Computed values

Ir₃Cu (#123) by BEEF-vdW -> volume 14.1 Å³ per atom
ordered SrMgSi₀.₇₅Ge₀.₂₅ (#6) by DFT (LDA) -> volume 24.0 Å³ per atom